formula, case, method, remark, activation barrier (from the adsorbed state) [eV], transition-state energy (relative to the separated reactants) [eV], reverse barrier (from the adsorbed products) [eV]
α-cristobalite SiO2(101) with a single-silanol density of 4.9 × 10^14 cm⁻², "etch step (*O)3Si(OH) + HF(g) + HF(g) → (*O)2SiF(OH) + *OH + HF(g) (HF breaking the Si-O back bond, with a second HF as the proton's relay), 1.63 nm² surface cell", rev-vdW-DF2//r²SCAN+rVV10, r2SCAN+rVV10 missed its lab check on barriers, 1.38, 0.14, 0.57